Formula & Space group & System & Theory & Remark & Result \\
\hline
3C-SiC & - & hydrogen replacing carbon (H$_{\mathrm{C}}$), defects of charge +3, ignoring scattering from mobile carriers & HSE06 (partly with r²SCAN force constants) + T-matrix and Boltzmann transport & the same calculation in r2SCAN missed its lab check on dopants that give free carriers; the defect's scattering is probably a little low; from a small supercell, whose images affect the defect strongly; rough, as an atom is too loosely held to be harmonic & k$_{L}$ (300 K, defect conc. 1e17 cm⁻³) 537 W/m·K; lattice thermal conductivity (LTC) with 1 × 10^18 defects/cm^3 at T = 300 K 507 W/m·K; phonon contribution to the thermal conductivity at 300 K with 1 × 10¹⁹ defects per cm³ 384 W/m·K; lattice thermal conductivity κ$_{L}$ (300 K, 1e20 defects/cm³) 186 W/m·K \\
wurtzite Al0.67Sc0.33N with Si on 8.33% of the cation sites and C on 8.33% of the anion sites & - & stress-free, one quasi-random Al28Sc16Si4C4N44 cell & r²SCAN+rVV10 & - & mean Al charge state from Bader partitioning, positive for electron loss 2.49 e; mean Sc charge state from Bader partitioning, positive for electron loss 1.88 e; mean Si charge state from Bader partitioning, positive for electron loss 3.03 e; mean N charge state from Bader partitioning, positive for electron loss -2.29 e; mean C charge state from Bader partitioning, positive for electron loss -2.79 e \\
interstitial oxygen in amorphous InGaZnO$_{4}$ & - & - & DD-PBE0 & a learned potential made the glass; not checked against measurements, and a related check on crystals missed & standard deviation of the (0/-2) charge transition level over sites 0.21 eV; standard deviation of ε(0/-2) − E$_{VBM}$ across sites 0.25 eV \\
AlPt & P2$_{1}$3, #198 & platinum monovacancy (V$_{\mathrm{Pt}}$) & r²SCAN + dilute-defect thermodynamics & not checked against measurements & effective defect formation energy in the stoichiometric compound at low temperature 1.56 eV \\
dissociative electron ionisation of an isolated RhF molecule (products: Rh, F⁺, 2 e⁻) & - & - & r²SCAN-D4//ωB97X-D3(BJ) & not checked against measurements; an electronic state is unsure; a ground state's spin is unsure; an atom's spin-orbit lowering may be too small & 0 K thermochemical limit for the reaction 21.56 eV \\
gas-phase reaction SnCl4 + NH3 → SnCl3(NH2) + HCl & - & - & transition-state theory on ωB97M-V//PBE0-D3(BJ) & not checked against measurements; the saddle lies below the separated products; the barrier from the reactants' complex may be much higher & log10 of the reaction frequency per molecule (s⁻¹) in 100 Pa of co-reactant at 200 °C -3.8; log10 of the reaction frequency per molecule (s⁻¹) in 100 Pa of co-reactant at 300 °C -2.6; log10 of the reaction frequency per molecule (s⁻¹) in 100 Pa of co-reactant at 400 °C -1.7 \\
the reaction SiCl2N(C(CH3)(NCH3))(CH3)* → SiClN(C(CH3)(NCH3))(CH3)* + Cl* on Si-terminated CoSi2(111) & - & - & rev-vdW-DF2 & - & d(Si–Cl) at the transition state for the bond being cleaved 2.68 angstrom; abs(ν$_{imag}$) at the TS, rigid slab 120 cm⁻¹; Bader charge on the adsorbate in the transition state (net) -0.60 e; ZPE(TS) − ZPE(reactant state) -0.02 eV \\
antipolar orthorhombic (Pbca) Hf0.5Zr0.5O2 with B on 6.25% of the cation sites and compensating vacancies on 1.56% of the O sites & - & stress-free, one quasi-random Hf15Zr15B2O63 cell & r²SCAN+rVV10 & not checked against measurements & total energy relative to the ferroelectric orthorhombic phase (Pca21) -6.6 meV per formula unit \\
disordered RuO$_{2}$/Ru(0001) with 3.8 OH nm⁻², a stand-in for ruthenium's native oxide & - & reaction pyridine → C5H5N* (in which its C bonds to the surface's O), supercell area of 1.57 nm² & RPBE//r²SCAN+rVV10 & r2SCAN+rVV10 missed its lab check on barriers; a higher saddle may lie on the way; includes a rearrangement of the surface; its electronic state is in doubt; one patch of a glass that a learned potential made & activation barrier relative to the adsorbed state 1.93 eV \\
bare α-Al2O3(0001) & - & surface Al atom (bonded to 3 O, and to C of the adsorbate; 0.7 Å above the adsorbate-free surface's top heavy atom) beside reacted SiHMe3 (split into C2H7Si (on Al and O) and CH3 (on Al)), coverage 0.73 per nm² & HSE06 ΔSCF on r²SCAN+rVV10 geometries & its lab check passed, but had no case like this; its calibration, in a metal, may not carry over; other products may be lower & BE(Al 2p3/2) relative to E$_{vac}$ of the surface prior to adsorption (single-line experimental calibration) 77.92 eV \\
product complex of the gas-phase reaction Mo(N(CH3)2)4 + SiH3OH → Mo(N(CH3)2)3(OSiH3) + HN(CH3)2 & - & singlet; second reactant: a molecular model of a lone silanol, in its smallest model; surface modeled: silica & ωB97M-V//ωB97X-D3(BJ) & not checked against measurements & relative enthalpy at 298 K (vs. separated reactants) -69.4 kJ/mol \\
non-crystalline In–Ga–Zn oxide with [In]:[Ga]:[Zn] = 1:1:4 & - & Ga atom (neighbours O at 1.83, 1.84 and 1.84 Å; H at 1.65 Å; nearest metal Zn at 2.88 Å; 1.65 Å from the defect) at an O vacancy holding one H (charge -1; as H on metal; the missing O was bonded to 1 Ga and 2 Zn; nearest metals Ga at 1.9 Å, Zn at 2.0 Å, Zn at 2.5 Å, Zn at 3.5 Å and Zn at 3.6 Å) & HSE06 ΔSCF on r²SCAN geometries & not checked against measurements; a learned potential made the glass; metals trap two of the electrons, and in HSE06 such forms are almost never as stable as charge +1; includes a lasting rearrangement of the glass; without the cell's charged background, about 0.2 eV higher per unit of positive charge & ΔBE(Ga 2p) relative to the Ga mean in the defect-free film 0.16 eV \\
Pt & Fm$\bar{3}$m, #225 & hafnium at a substitutional site (Hf$_{\mathrm{Pt}}$) & RPBE & the same calculation in PBEsol missed its lab check & isotropic elastic dipole (positive for lattice expansion) 5.5 eV \\
vacuum-separated Hf$_{0.5}$Zr$_{0.5}$O$_{2}$ (111) slab containing 5 cation layers and constructed from the monoclinic structure (space group P21/c) & - & interleaved Hf and Zr planes, top and bottom surfaces each with 3 NH$_{3}$ adsorbed per 49 Å² cell & r²SCAN+rVV10 & not checked against measurements; sensitive to the arrangement of H & effective coordination number (ECoN) of cation layer 1 from the higher-vacuum-level surface 6.4; effective coordination number (ECoN) of cation layer 2 from the higher-vacuum-level surface 6.6; effective coordination number (ECoN) of cation layer 3 from the higher-vacuum-level surface 6.7; effective coordination number (ECoN) of cation layer 4 from the higher-vacuum-level surface 6.7; effective coordination number (ECoN) of cation layer 5 from the higher-vacuum-level surface 6.3 \\
amorphous TiO$_{2}$ surface bearing 4.1 OH groups per nm² & - & reaction O-[C6H11]* + MoCl5 → O-MoCl4* + [C6H11]Cl at a full inhibitor layer of 3-hexyne (bound by hexyne + H* → C6H11*; 2.7 per nm²), supercell area of 1.46 nm² & rev-vdW-DF2//r²SCAN+rVV10 & not checked against measurements; an unconfirmed saddle; one patch of a glass that a learned potential made & transition-state level, with the zero of energy at the separated reactants 0.52 eV; activation barrier relative to the adsorbed state 1.18 eV \\
Ru & P63/mmc & step along [-12-10] (that of faces tilted towards (0001)) on the (10-11) surface, unreconstructed, terrace ending in a close pair of planes, one layer high, from the vicinal (30-34) surface with terraces 15.6 Å wide, second lowest-energy edge termination in PBEsol, whose least coordinated atom is Ru with 7 neighbours & RPBE on rescaled PBEsol geometries & the same calculation in r2SCAN+rVV10 missed its lab check; depends on the convention for the terraces' area, here their perpendicular projection & formation energy per step-edge period 391 meV; step formation energy β per unit length 143.5 meV/Å \\
amorphous In-Zn-O with In:Zn = 2:1 & - & In atom (bonded to 5 O; 3.05 Å from the defect) at interstitial H (charge -1; as H on metal; nearest metals Zn at 1.6 Å, In at 2.1 Å, In at 3.1 Å, In at 3.6 Å and Zn at 3.6 Å) & r2SCAN meta-GGA & such values missed their lab check, which had only other elements; a learned potential made the glass; usually not the lowest form at this charge & ¹¹⁵In NMR quadrupolar coupling parameter C_Q 246 MHz; EFG asymmetry parameter η 0.20 \\
rhombohedral MoS$_{2}$ & - & copper replacing molybdenum (Cu$_{\mathrm{Mo}}$), Δμ$_{i}$ = 0 for all elements, relative to the elemental phases & rev-vdW-DF2 with HSE06 band edges & not checked against measurements & formation energy ΔE$_{f}$ with the Fermi level at the center of the bandgap 5.80 eV; stable charge state q at midgap E$_{F}$ -1 e \\
La,Gd-codoped polar orthorhombic (Pca2_1) ZrO$_{2}$ with La on 3.12% and Gd on 3.12% of the cation sites and compensating vacancies on 1.56% of the O sites & - & stress-free, Zr$_{30}$LaGdO$_{63}$ SQS supercell, one configuration & HSE06 hybrid DFT & - & tr(ε^S)/3 (static, relative) 25.5; clamped static relative permittivity along a (long axis) 21.8; ε$_{22}$^S (static) 26.7; static relative permittivity ε$_{r}$ along the polar c-axis at constant strain 28.2 \\
AlN(0001), with NH2 on three in four of the top Al atoms and NH3 on the rest, carrying the product of Ru(tmm)(CO)3 → Ru(tmm)(CO)2* + CO & - & reaction Ru(tmm)(CO)2* + H2 → RuH(CO)2(tmm·H)* (and then RuC6H8O2 leaves to the gas), A = 1.00 nm², P = 10 Pa & transition-state theory on rev-vdW-DF2//r²SCAN+rVV10 & not checked against measurements; the polar slab has an unscreened field; the precursor's own reaction is doubtful; the saddle may be that of another motion & decadic logarithm of the rate coefficient in s⁻¹ for reaction out of the adsorbed state at 250 °C 3.7 \\
Cl* + H$_{2}$O* → OH* + HCl* on Al-terminated Al$_{3}$Ti(110) & - & - & harmonic transition-state theory on optB88-vdW//rev-vdW-DF2 & the same calculation in rev-vdW-DF2 missed its lab check on barriers & lg(k$_{rev}$/s⁻¹) at 300 °C, site-normalised, unit coverages 10.3 \\
antiparallel HfSe$_{2}$ bilayer undergoing an interlayer translation from the AbC AcB to the AbC BaC registry & - & P = 2 GPa along the layer normal, ABC notation starting at the bottom, uppercase for anion sites & rev-vdW-DF2 & not checked against measurements; sensitive to the choice of valence shells & energy barrier for interlayer sliding 25.27 meV per unit cell; sliding energy barrier per unit area 2.092 meV/Å^2; maximum lateral force per unit area during interlayer sliding 487 MPa \\
clean Mo(110) & - & reaction CF3COOH → C2OF3* + O* + H* (in which further bonds part too), supercell area of 1.12 nm² & r²SCAN+rVV10 & this method missed its lab check on barriers & activation barrier relative to the adsorbed state 0.65 eV; transition-state level, with the zero of energy at the separated reactants -1.74 eV \\
amorphous SiO$_{2}$ bearing 4.1 OH groups per square nanometer & - & surface O atom (bonded to H and Si, and to Hf of the adsorbate; 0.7 Å below the adsorbate-free surface's top heavy atom) beside the adsorbed product of the step O-H* + O-Hf(OH)3* → (O)2Hf(OH)2* + H2O (earlier: HfCl4 binds at O-H and loses Cl as HCl, then H2O replaces the grafted group's Cl with OH, releasing HCl (three times)), areal coverage of 0.69 per square nanometer & r²SCAN+rVV10 & one small patch, and a learned potential made the glass; the surface is metastable, as it has a lower form; the product may have lower forms & interatomic distance between bonded O and H atoms 0.97 angstrom; interatomic distance between bonded O and Si atoms 1.66 angstrom; O(surface)-Hf(adsorbate) bond distance 2.24 angstrom \\
rock-salt Al$_{0.67}$Sc$_{0.33}$N doped with 2.08 at.% B (cation basis) & - & stress-free, Al$_{31}$Sc$_{16}$BN$_{48}$ SQS supercell, one configuration & DFT-LDA & the same calculation in HSE06 missed its lab check & calculated band gap (counting any defect levels) 1.3 eV \\
Ir & Fm$\bar{3}$m, #225 & calcium at a substitutional site (Ca$_{\mathrm{Ir}}$) & r²SCAN + defect scattering theory & spin-orbit coupling would change it & dilute-limit defect resistivity per at.% 3.95 μΩ cm per at.% \\
an isolated pair of neutral Se and Tl atoms & - & lowest electronic state found, the interaction energy over the bare nuclei's repulsion & scalar-relativistic r²SCAN & not checked against measurements; lacks spin-orbit coupling, which matters here & ratio of the interatomic potential to the unscreened nuclear Coulomb repulsion at 1.8 Å 0.000183; ratio of the interatomic potential to the unscreened nuclear Coulomb repulsion at 2 Å -2.42e-05; ratio of the interatomic potential to the unscreened nuclear Coulomb repulsion at 2.2 Å -0.000124 \\
SiO$_{2}$/Si$_{3}$N$_{4}$ stack & - & N atom (bonded to 3 Si at 1.73 to 1.79 Å; 4.9 Å from the defect's centre; 3.1 Å into the amorphous Si3N4 from the interface) at an O vacancy (charge 0; 0.4 Å into the amorphous Si3N4 from the interface) in a stack & HSE06 ΔSCF & atoms' shifts narrowly missed their lab check; one small model of the interface & N 1s chemical shift relative to the same atom in the absence of the defect -0.03 eV \\
zircon-type ZrSiO$_{4}$ & - & phosphorus replacing silicon (P$_{\mathrm{Si}}$), Δμ$_{i}$ = 0 for all elements, relative to the elemental phases & HSE06 hybrid DFT & not checked against measurements & formation energy ΔE$_{f}$ with the Fermi level at the center of the bandgap 1.33 eV; stable charge state q at midgap E$_{F}$ 1 e; charge-state +1 formation energy (E$_{F}$ at the VB maximum) -1.89 eV; charge-state -1 formation energy (E$_{F}$ at the VB maximum) 9.38 eV; charge-state -2 formation energy (E$_{F}$ at the VB maximum) 15.74 eV \\
polar Pca2₁ Hf$_{0.5}$Zr$_{0.5}$O$_{2}$ with cation-site fractions of 6.25% Gd and 6.25% Ta & - & all stresses relaxed to zero, one SQS model Hf$_{14}$Zr$_{14}$Gd$_{2}$Ta$_{2}$O$_{64}$, homogeneous (not domain-wall) switching with polar and spacer layers swapped & DFT (PBEsol) & not checked against measurements & total energy change on polarization reversal with the dopant configuration frozen -2.8 meV per formula unit; half the switched polarization along c 53.8 μC/cm2 \\
amorphous In-Ga-Zn oxide (In:Ga:Zn = 1:3:2) & - & O atom (neighbours Ga at 1.84 Å (which has 4 O), Ga at 1.93 Å (5 O), Zn at 2.04 Å (5 O)), defect-free, quenched sample 1, 1 eV broadening, energy scale calibrated to ZnO's measured peak & LAK with a full core hole on r²SCAN geometries & such values missed their lab check; a learned potential made the glass & O K-edge absorption threshold (taken at a cross-section of 0.25 Mb) 531.88 eV; absorption-weighted mean photon energy ⟨E⟩ at the O K edge from 528 to 548 eV 538.80 eV; O K-edge XAS peak position (1st of 5 peaks) 533.6 eV; E$_{peak}$ (O K-edge XAS, 2nd of 5 peaks) 535.8 eV; photon energy at the 3rd of 5 O K-edge absorption maxima 537.6 eV; energy of the 4th of 5 peaks in the oxygen K-edge X-ray absorption spectrum 539.5 eV \\
tetragonal HfO$_{2}$ & - & gadolinium replacing hafnium (Gd$_{\mathrm{Hf}}$) & r²SCAN with HSE06 band edges & a further charge may be stable; this method missed its lab check & only stable charge state q -1 e \\